Computed values

We ran DFT (LDA) on NbPt3S8 (P-3m1) (remark: doubtful: it relaxed to a cell whose proportions differ from the given one's by over 8%) and found that its elastic stiffness c33 is 42.61 GPa, its elastic stiffness c44 is 33.98 GPa and its Poisson's ratio (Voigt–Reuss–Hill average) is 0.278. When BaPt3B2 (No. 191) is calculated with DFT-PBEsol, the elastic stiffness c33 is 285.7 GPa, the elastic stiffness c44 is 85.08 GPa, the direction-averaged ωp is 4.880 eV, the ωp (basal plane) is 3.697 eV, the Drude plasma frequency for light polarized along c is 6.640 eV and the bulk resistivity × MFP, directional mean is 14.83 10⁻¹⁶ Ω m². When BaZnGa2Al (I-4m2) is calculated with DFT-HSE06, the elastic stiffness c33 is 90.91 GPa, the elastic stiffness c44 is 54.85 GPa, the Poisson's ratio (Voigt–Reuss–Hill average) is 0.185, the longitudinal wave velocity of the polycrystalline aggregate is 4.479 km s⁻¹, the polycrystalline transverse sound velocity is 2.785 km s⁻¹ and the elastic Debye temperature θD is 324.3 K. We ran DFT-HSE06 on Ti3ReNi2 (No. 123) and found that its elastic stiffness c33 is 282.0 GPa, its elastic stiffness c44 is 64.70 GPa, its Poisson's ratio (Voigt–Reuss–Hill average) is 0.341, its longitudinal wave velocity of the polycrystalline aggregate is 5.681 km s⁻¹, its polycrystalline transverse sound velocity is 2.793 km s⁻¹ and its elastic Debye temperature θD is 388.4 K. We ran HSE12s on In5AlN3P3 (No. 156) and found that its elastic stiffness c33 is 198.8 GPa, its elastic stiffness c44 is 36.22 GPa, its Poisson's ratio (Voigt–Reuss–Hill average) is 0.310, its Vickers hardness (empirical model) is 6.592 GPa, its longitudinal wave velocity of the polycrystalline aggregate is 5.464 km s⁻¹ and its polycrystalline transverse sound velocity is 2.865 km s⁻¹. We ran DFT-PBEsol on Ca2RhCuN (No. 123) and found that its elastic stiffness c33 is 359.4 GPa, its elastic stiffness c44 is 31.40 GPa, its direction-averaged ωp is 4.611 eV, its ωp (basal plane) is 2.793 eV, its Drude plasma frequency for light polarized along c is 6.942 eV and its bulk resistivity × MFP, directional mean is 14.80 10⁻¹⁶ Ω m². We ran DFT-PBEsol on TaTi2SiC4 (No. 156) and found that its elastic stiffness c33 is 291.6 GPa, its elastic stiffness c44 is 39.53 GPa, its Poisson's ratio (Voigt–Reuss–Hill average) is 0.356, its longitudinal wave velocity of the polycrystalline aggregate is 6.808 km s⁻¹, its polycrystalline transverse sound velocity is 3.218 km s⁻¹ and its elastic Debye temperature θD is 464.5 K. We ran DFT-PBEsol on CdGeTeO6 (P312) and found that its elastic stiffness c33 is 145.4 GPa, its elastic stiffness c44 is 37.53 GPa, its Poisson's ratio (Voigt–Reuss–Hill average) is 0.315, its longitudinal wave velocity of the polycrystalline aggregate is 5.693 km s⁻¹, its polycrystalline transverse sound velocity is 2.961 km s⁻¹ and its elastic Debye temperature θD is 431.0 K. When Ca4Bi2O (I4/mmm) is calculated with DFT-PBEsol, the elastic stiffness c33 is 86.76 GPa, the elastic stiffness c44 is 23.98 GPa, the Poisson's ratio (Voigt–Reuss–Hill average) is 0.237, the longitudinal wave velocity of the polycrystalline aggregate is 4.081 km s⁻¹, the polycrystalline transverse sound velocity is 2.395 km s⁻¹ and the elastic Debye temperature θD is 267.5 K. When BaSeSO6 (R3) is calculated with HSE06+D3(BJ), the elastic stiffness c33 is 12.05 GPa, the elastic stiffness c44 is 1.92 GPa, the ω_max(Γ) of the simulation cell is 1289 1/cm, the ΔH_mix relative to BaS2O6 (R3) and BaSe2O6 (R3) is 0.201 meV/atom, the Poisson's ratio (Voigt–Reuss–Hill average) is 0.323 and the longitudinal wave velocity of the polycrystalline aggregate is 2.145 km s⁻¹. When Zr3C2N (No. 139) is calculated with DFT-r2SCAN, the elastic stiffness c33 is 507.4 GPa, the elastic stiffness c44 is 176.5 GPa, the Poisson's ratio (Voigt–Reuss–Hill average) is 0.198, the longitudinal wave velocity of the polycrystalline aggregate is 8.495 km s⁻¹, the polycrystalline transverse sound velocity is 5.216 km s⁻¹ and the elastic Debye temperature θD is 733.6 K. When LaIrGa5 (P4/mmm) is calculated with DFT-HSE06, the elastic stiffness c33 is 174.6 GPa, the elastic stiffness c44 is 55.56 GPa, the Poisson's ratio (Voigt–Reuss–Hill average) is 0.238, the longitudinal wave velocity of the polycrystalline aggregate is 4.539 km s⁻¹, the polycrystalline transverse sound velocity is 2.661 km s⁻¹ and the elastic Debye temperature θD is 326.3 K. We ran DFT-PBEsol on Ca2CdSnN (No. 123) and found that its elastic stiffness c33 is 88.79 GPa, its elastic stiffness c44 is 44.01 GPa, its direction-averaged ωp is 4.627 eV, its ωp (basal plane) is 4.644 eV, its Drude plasma frequency for light polarized along c is 4.594 eV and its bulk resistivity × MFP, directional mean is 13.49 10⁻¹⁶ Ω m². When CsLiTe (P-6m2) is calculated with PBEsol+D3(BJ), the elastic stiffness c33 is 36.92 GPa, the elastic stiffness c44 is 14.29 GPa, the Poisson's ratio (Voigt–Reuss–Hill average) is 0.240, the longitudinal wave velocity of the polycrystalline aggregate is 3.044 km s⁻¹, the polycrystalline transverse sound velocity is 1.779 km s⁻¹ and the elastic Debye temperature θD is 181.4 K. When Hf2SiB6 (No. 191) is calculated with DFT-PBEsol, the elastic stiffness c33 is 312.1 GPa, the elastic stiffness c44 is 184.7 GPa, the Poisson's ratio (Voigt–Reuss–Hill average) is 0.182, the longitudinal wave velocity of the polycrystalline aggregate is 6.936 km s⁻¹, the polycrystalline transverse sound velocity is 4.323 km s⁻¹ and the elastic Debye temperature θD is 668.8 K. We ran DFT-PBEsol on HfCo2ZnGe2 (No. 164) and found that its elastic stiffness c33 is 228.9 GPa, its elastic stiffness c44 is 69.44 GPa, its direction-averaged ωp is 3.695 eV, its ωp (basal plane) is 3.650 eV, its Drude plasma frequency for light polarized along c is 3.782 eV and its bulk resistivity × MFP, directional mean is 11.50 10⁻¹⁶ Ω m². When TaNb2Pd3 (No. 123) is calculated with DFT-PBEsol, the elastic stiffness c33 is 356.1 GPa, the elastic stiffness c44 is 126.9 GPa, the direction-averaged ωp is 6.501 eV, the ωp (basal plane) is 6.613 eV, the Drude plasma frequency for light polarized along c is 6.270 eV and the bulk resistivity × MFP, directional mean is 6.981 10⁻¹⁶ Ω m². When Sc2Pd3Sn2 (No. 160) is calculated with DFT-PBEsol, the elastic stiffness c33 is 185.7 GPa, the elastic stiffness c44 is 36.45 GPa, the Poisson's ratio (Voigt–Reuss–Hill average) is 0.366, the longitudinal wave velocity of the polycrystalline aggregate is 4.532 km s⁻¹, the polycrystalline transverse sound velocity is 2.083 km s⁻¹ and the elastic Debye temperature θD is 263.0 K. When LaHCl2 (No. 160) is calculated with rVV10, the elastic stiffness c33 is 27.87 GPa, the elastic stiffness c44 is 8.92 GPa and the Poisson's ratio (Voigt–Reuss–Hill average) is 0.250. We ran DFT-PBEsol on Hf3IrAl3Si2 (No. 189) and found that its elastic stiffness c33 is 255.0 GPa, its elastic stiffness c44 is 97.54 GPa, its Poisson's ratio (Voigt–Reuss–Hill average) is 0.311, its longitudinal wave velocity of the polycrystalline aggregate is 4.988 km s⁻¹, its polycrystalline transverse sound velocity is 2.614 km s⁻¹ and its elastic Debye temperature θD is 343.5 K. When Hf4InGaN2 (No. 187) is calculated with DFT-PBEsol, the elastic stiffness c33 is 264.8 GPa, the elastic stiffness c44 is 113.1 GPa, the Poisson's ratio (Voigt–Reuss–Hill average) is 0.242, the longitudinal wave velocity of the polycrystalline aggregate is 4.969 km s⁻¹, the polycrystalline transverse sound velocity is 2.900 km s⁻¹ and the elastic Debye temperature θD is 381.9 K. We ran DFT-HSE06 on Rh4Cu (I4/m) and found that its elastic stiffness c33 is 365.4 GPa, its elastic stiffness c44 is 157.6 GPa, its ω_max(Γ) of the simulation cell is 227.2 1/cm, its Poisson's ratio (Voigt–Reuss–Hill average) is 0.286, its longitudinal wave velocity of the polycrystalline aggregate is 5.940 km s⁻¹ and its polycrystalline transverse sound velocity is 3.252 km s⁻¹. When NaAgPtBr6 (No. 149) is calculated with DFT-PBEsol, the elastic stiffness c33 is 20.40 GPa, the elastic stiffness c44 is 3.15 GPa, the Poisson's ratio (Voigt–Reuss–Hill average) is 0.401, the longitudinal wave velocity of the polycrystalline aggregate is 2.102 km s⁻¹, the polycrystalline transverse sound velocity is 0.856 km s⁻¹ and the elastic Debye temperature θD is 94.00 K. When La2Rh3Ge (No. 166) is calculated with DFT-PBEsol, the elastic stiffness c33 is 263.9 GPa, the elastic stiffness c44 is 12.88 GPa, the direction-averaged ωp is 4.355 eV, the ωp (basal plane) is 3.842 eV, the Drude plasma frequency for light polarized along c is 5.233 eV and the bulk resistivity × MFP, directional mean is 13.80 10⁻¹⁶ Ω m². We ran DFT-HSE06 on BaAu (No. 194) and found that its elastic stiffness c33 is 18.54 GPa, its elastic stiffness c44 is 3.97 GPa, its ω_max(Γ) of the simulation cell is 103.7 1/cm, its Poisson's ratio (Voigt–Reuss–Hill average) is 0.337, its longitudinal wave velocity of the polycrystalline aggregate is 2.040 km s⁻¹ and its polycrystalline transverse sound velocity is 1.012 km s⁻¹. We ran DFT-PBEsol on CsRbInGaO4 (I-4) and found that its elastic stiffness c33 is 52.65 GPa, its elastic stiffness c44 is 23.74 GPa, its ω_max(Γ) of the simulation cell is 707.9 1/cm, its ΔH_mix relative to CsRbGa2O4 (I-4) and CsRbIn2O4 (I-4) is 5.167 meV/atom, its Poisson's ratio (Voigt–Reuss–Hill average) is 0.346 and its longitudinal wave velocity of the polycrystalline aggregate is 3.943 km s⁻¹. We ran vdW-DF3-opt1 on Cs2NaSbSe4 (No. 121) and found that its elastic stiffness c33 is 39.66 GPa, its elastic stiffness c44 is 4.70 GPa, its Poisson's ratio (Voigt–Reuss–Hill average) is 0.321, its longitudinal wave velocity of the polycrystalline aggregate is 2.441 km s⁻¹, its polycrystalline transverse sound velocity is 1.253 km s⁻¹ and its elastic Debye temperature θD is 129.4 K. We ran DFT-PBEsol on SrMg2Zn2Ga2 (No. 166) and found that its elastic stiffness c33 is 80.51 GPa, its elastic stiffness c44 is 34.96 GPa, its Poisson's ratio (Voigt–Reuss–Hill average) is 0.188, its longitudinal wave velocity of the polycrystalline aggregate is 4.735 km s⁻¹, its polycrystalline transverse sound velocity is 2.934 km s⁻¹ and its elastic Debye temperature θD is 350.2 K. We ran DFT-PBEsol on CsSbTe2 (R3m) and found that its elastic stiffness c33 is 51.34 GPa, its elastic stiffness c44 is 17.51 GPa, its Poisson's ratio (Voigt–Reuss–Hill average) is 0.279, its longitudinal wave velocity of the polycrystalline aggregate is 2.914 km s⁻¹, its polycrystalline transverse sound velocity is 1.614 km s⁻¹ and its elastic Debye temperature θD is 158.9 K. When BaInAlGe2 (No. 156) is calculated with DFT-PBEsol, the elastic stiffness c33 is 88.02 GPa, the elastic stiffness c44 is 18.05 GPa, the direction-averaged ωp is 1.793 eV, the Drude plasma frequency for light polarized along c is 1.369 eV, the bulk resistivity × MFP, directional mean is 81.80 10⁻¹⁶ Ω m² and the bulk resistivity × MFP, basal plane is 72.02 10⁻¹⁶ Ω m². We ran SOGGA on AgPbP (No. 160) and found that its elastic stiffness c33 is 185.6 GPa, its elastic stiffness c44 is 2.57 GPa and its Poisson's ratio (Voigt–Reuss–Hill average) is 0.363. When SrCu2GeP (I4mm) is calculated with DFT-PBEsol, the elastic stiffness c33 is 154.7 GPa, the elastic stiffness c44 is 71.73 GPa, the direction-averaged ωp is 4.529 eV, the ωp (basal plane) is 4.771 eV, the Drude plasma frequency for light polarized along c is 4.002 eV and the bulk resistivity × MFP, directional mean is 18.20 10⁻¹⁶ Ω m².